crystal & symmetry & system & functional & remark & result \\
\hline
ZnGeAs$_{2}$ (zinc germanium arsenide) & P$\bar{4}$m2, No. 115 & Si substituting for Ge, 1 in 8 & HSE12 & - & electronic DOS in a window of about ±0.4 eV centered on the Fermi energy 0.012 states/eV per atom \\
L12 FeNi$_{3}$ & - & Be substituting for Fe, 1 in 8 & r2SCAN meta-GGA & - & electronic DOS in a window of about ±0.4 eV centered on the Fermi energy 0.578 states/eV per atom; near-E$_{F}$ spin polarization -53.94 %; net spin magnetic moment per cell 37.59 Bohr magnetons; maximum atom-resolved spin moment 3.139 Bohr magnetons \\
B$_{5}$CGa$_{6}$Nb$_{12}$ & P$\bar{3}$1m, No. 162 & - & DFT (PBEsol) & - & electronic DOS in a window of about ±0.4 eV centered on the Fermi energy 0.316 states/eV per atom \\
HfSnZr & P4/nmm, No. 129 & - & r²SCAN-L & - & electronic DOS in a window of about ±0.4 eV centered on the Fermi energy 0.800 states/eV per atom \\
As$_{2}$Pd$_{8}$Sn & P$\bar{1}$, No. 2 & - & r²SCAN+D3(BJ)-ATM & - & electronic DOS in a window of about ±0.4 eV centered on the Fermi energy 0.375 states/eV per atom \\
CaGa$_{2}$Mg & P4/mmm, No. 123 & - & DFT-LDA & - & electronic DOS in a window of about ±0.4 eV centered on the Fermi energy 0.339 states/eV per atom \\
Ge$_{4}$Ni$_{4}$Sc$_{3}$ & Immm, No. 71 & neutral vacant Sc site (6-fold site), 33-atom cell & DFT (PBEsol) & doubtful: the average over energy may be far from the value at the Fermi level itself, and can even change the other way & electronic DOS in a window of about ±0.4 eV centered on the Fermi energy 0.551 states/eV per atom \\
HfNi$_{2}$Si$_{2}$ & I4/mmm, No. 139 & Ta substituting for Hf, 1 in 9 & r²SCAN+SOC & - & electronic DOS in a window of about ±0.4 eV centered on the Fermi energy 0.508 states/eV per atom \\
Mo$_{3}$Ru$_{7}$Ti$_{3}$ & R3m, No. 160 & Hf substituting for Mo (next to 4 Mo and 12 Ru), 1 in 12 & r²SCAN-L & - & electronic DOS in a window of about ±0.4 eV centered on the Fermi energy 1.181 states/eV per atom \\
Ta2MnSe4 & P-1 & - & r2SCAN meta-GGA & - & electronic DOS in a window of about ±0.4 eV centered on the Fermi energy 0.280 states/eV per atom; maximum atom-resolved spin moment 4.350 Bohr magnetons \\
C$_{8}$NbSi$_{7}$ & P$\bar{4}$m2, No. 115 & - & HSE06 hybrid DFT & - & electronic DOS in a window of about ±0.4 eV centered on the Fermi energy 0.222 states/eV per atom \\
Ti8Fe3CoIn4 & P1 & - & HSE06 hybrid DFT & - & electronic DOS in a window of about ±0.4 eV centered on the Fermi energy 0.530 states/eV per atom \\
Zr3Ga5 & Cmcm & Li substituting for Ga (site 1 of 3), 1 in 20 & r2SCAN meta-GGA & - & electronic DOS in a window of about ±0.4 eV centered on the Fermi energy 0.376 states/eV per atom \\
CS$_{3}$Sc$_{4}$ & I4/mmm, No. 139 & - & DFT-LDA & - & electronic DOS in a window of about ±0.4 eV centered on the Fermi energy 0.358 states/eV per atom \\
Co$_{3}$Ni$_{2}$Pd & P$\bar{6}$m2, No. 187 & neutral vacant Co site (next to 6 Co, 3 Ni and 3 Pd), 54-atom cell & DFT (PBEsol) & - & electronic DOS in a window of about ±0.4 eV centered on the Fermi energy 1.123 states/eV per atom; near-E$_{F}$ spin polarization -68.07 %; maximum atom-resolved spin moment 1.824 Bohr magnetons \\
Br$_{4}$FeMn & R$\bar{3}$m, No. 166 & - & rVV10 & - & electronic DOS in a window of about ±0.4 eV centered on the Fermi energy 0.451 states/eV per atom; near-E$_{F}$ spin polarization -90.17 %; maximum atom-resolved spin moment 4.512 Bohr magnetons \\
HfNi$_{6}$Sb & P4/mmm, No. 123 & - & DFT (PBEsol) & - & electronic DOS in a window of about ±0.4 eV centered on the Fermi energy 0.522 states/eV per atom \\
Th3P4-type La$_{3}$S$_{4}$ & - & - & r2SCAN meta-GGA & doubtful: the average over energy may be far from the value at the Fermi level itself, and can even change the other way & electronic DOS in a window of about ±0.4 eV centered on the Fermi energy 0.682 states/eV per atom \\
zeta′-Au$_{5}$Sn & - & Rh substituting for Sn, 1 in 4 & r2SCAN meta-GGA & - & electronic DOS in a window of about ±0.4 eV centered on the Fermi energy 0.366 states/eV per atom \\
Hf3Pt2NiAl3 & P31m & - & HISS & - & electronic DOS in a window of about ±0.4 eV centered on the Fermi energy 0.219 states/eV per atom \\
Sr2MoAlO6 & Fm-3m & - & DFT-LDA & - & electronic DOS in a window of about ±0.4 eV centered on the Fermi energy 0.408 states/eV per atom; near-E$_{F}$ spin polarization 25.23 %; maximum atom-resolved spin moment 0.511 Bohr magnetons \\
Ag$_{5}$La$_{3}$Zn$_{6}$ & C2/m, No. 12 & neutral vacant Zn site (6-fold site), 28-atom cell & r²SCAN+D3(BJ)-ATM & - & electronic DOS in a window of about ±0.4 eV centered on the Fermi energy 0.584 states/eV per atom \\
Mg2Cu3Ga & P63/mmc & Sn substituting for Ga, 25% Sn & r2SCAN meta-GGA & doubtful & electronic DOS in a window of about ±0.4 eV centered on the Fermi energy 0.269 states/eV per atom \\
Al$_{3}$Cu$_{2}$Ir$_{2}$Ru$_{3}$ & P$\bar{1}$, No. 2 & neutral antisite Ru on the Ir sublattice, 30-atom cell & BEEF-vdW & - & electronic DOS in a window of about ±0.4 eV centered on the Fermi energy 0.934 states/eV per atom \\